1. LiYbPb in P-6m2, (11-20) face, d_slab = 9.7 Å: LDA (remark: doubtful) DOS near EF (about ±0.2 eV) 0.534 states/eV per atom
2. TaIrAl in P-62m: LDA DOS near EF (about ±0.2 eV) 0.394 states/eV per atom
3. MgRhPdZn in F-43m, (110) surface, 8.6 Å film: HSE06 (remark: doubtful) DOS near EF (about ±0.2 eV) 0.192 states/eV per atom
4. RhAg2Zn5 in I4/mmm, (100) face, d_slab = 9.8 Å: HSE06 DOS near EF (about ±0.2 eV) 0.195 states/eV per atom
5. Zr6RuIn in R-3, (10-10) face, d_slab = 4.7 Å: HSE06 DOS near EF (about ±0.2 eV) 0.758 states/eV per atom
6. Mg6CuZn in I4/mmm, (100) surface, 4.4 Å film: HISS DOS near EF (about ±0.2 eV) 0.425 states/eV per atom
7. NiCu3 in P-6m2: PBEsol DOS near EF (about ±0.2 eV) 0.534 states/eV per atom, Fermi-surface average of vF 5.270 10⁵ m/s, maximum atom-resolved spin moment 0.000 Bohr magnetons
8. Ca3ZnAl3Ge2 in P-62m, (10-10) face, d_slab = 12.1 Å: r²SCAN DOS near EF (about ±0.2 eV) 0.236 states/eV per atom
9. Au4Cu in I4/mmm: r2SCAN+SOC DOS near EF (about ±0.2 eV) 0.271 states/eV per atom
10. Ru4FeIr4 in I4/mmm: PBEsol DOS near EF (about ±0.2 eV) 0.934 states/eV per atom, spin polarisation of the electronic states near the Fermi level -10.54 %, isotropic shear modulus μ (Hill approximation) 218.8 GPa, modulus of elasticity (Hill average) 539.4 GPa, C11 669.7 GPa, C12 125.0 GPa
11. NbMo2 in I4/mmm: r2SCAN+SOC DOS near EF (about ±0.2 eV) 0.440 states/eV per atom, Fermi-surface average of vF 7.956 10⁵ m/s
12. Ba3Sr in Cmcm, (001) face, d_slab = 6.8 Å: r²SCAN DOS near EF (about ±0.2 eV) 1.298 states/eV per atom
13. NbSnSe4 in C2/m, isolated sheet, thickness 1 layer: r²SCAN DOS near EF (about ±0.2 eV) 0.437 states/eV per atom
14. LaPtPdIn in R3m, (11-20) surface, 9.2 Å film: rev-vdW-DF2 DOS near EF (about ±0.2 eV) 0.598 states/eV per atom
15. Hf5Fe4Pd in P4/mmm, (110) face, d_slab = 8.7 Å: HSE12s DOS near EF (about ±0.2 eV) 0.562 states/eV per atom
16. InGa2N2As in P3m1: optB88-vdW DOS near EF (about ±0.2 eV) 0.086 states/eV per atom
17. Bi2AsSe in R-3m, (10-10) face, d_slab = 10.6 Å: LDA DOS near EF (about ±0.2 eV) 0.290 states/eV per atom
18. Au3In2Sn in P21/m, (010) face, d_slab = 3.8 Å: HSE03 (remark: doubtful) DOS near EF (about ±0.2 eV) 0.439 states/eV per atom
19. C49 hafnium digermanide, (100) face, d_slab = 9.5 Å: BEEF-vdW DOS near EF (about ±0.2 eV) 0.530 states/eV per atom
20. Hf2GaN in R3m, (11-20) face, d_slab = 6.3 Å: HSE06 DOS near EF (about ±0.2 eV) 0.410 states/eV per atom
21. Nb5W4Al in P4/mmm: HSE06 DOS near EF (about ±0.2 eV) 0.371 states/eV per atom
22. CrPd2Au6 in C2/m, (100) face, d_slab = 11.5 Å: r²SCAN (remark: not the ground state) DOS near EF (about ±0.2 eV) 0.419 states/eV per atom, spin polarisation of the electronic states near the Fermi level 31.97 %, maximum atom-resolved spin moment 3.774 Bohr magnetons
23. SrMgAu2Ga2 in P-3m1: r²SCAN DOS near EF (about ±0.2 eV) 0.322 states/eV per atom
24. Sc2As in P4/nmm, (001) face, d_slab = 14.8 Å: vdW-DF-cx DOS near EF (about ±0.2 eV) 0.942 states/eV per atom
25. La4InGa3 in R-3m, (11-20) surface, 13.3 Å film: PBEsol (remark: doubtful: the cell's symmetry or starting geometry may have kept it from a lower structure) DOS near EF (about ±0.2 eV) 0.831 states/eV per atom
26. MoVSe4 in Pm: LDA DOS near EF (about ±0.2 eV) 0.632 states/eV per atom
27. Ni3Al (trinickel aluminide) in Pmmn, (001) face, d_slab = 4.3 Å: LDA DOS near EF (about ±0.2 eV) 1.379 states/eV per atom
28. Au8Sn in I4/mmm, (100) surface, 8.8 Å film: LDA DOS near EF (about ±0.2 eV) 0.306 states/eV per atom
29. Hf6GaBi2 in P-62m, (10-10) face, d_slab = 6.6 Å: PBEsol DOS near EF (about ±0.2 eV) 1.139 states/eV per atom
30. RuSnSe, (010) slab, around 9 Å in thickness, indices relative to the ordered structure's axes, outermost Se exchanged for S: MS1 DOS near EF (about ±0.2 eV) 0.562 states/eV per atom
31. CoIn2 in Fddd, (100) face, d_slab = 5.2 Å: r²SCAN DOS near EF (about ±0.2 eV) 0.339 states/eV per atom, spin polarisation of the electronic states near the Fermi level 20.52 %, maximum atom-resolved spin moment 1.711 Bohr magnetons
32. WPt2Ni2 in C2/m, (001) face, d_slab = 8.6 Å: HSE06 DOS near EF (about ±0.2 eV) 0.782 states/eV per atom